Calculated properties

With r²SCAN+rVV10, we obtain for rhombohedral AlO$_{3}$Sb (R$\bar{3}$, #148) (remark: without LO-TO splitting) a top optical phonon of 785 cm⁻¹.
Calculations on NaInNpBr6 (P-31c) with r²SCAN+rVV10 (remark: has imaginary modes; without LO-TO splitting) yield a top optical phonon of 202 cm⁻¹.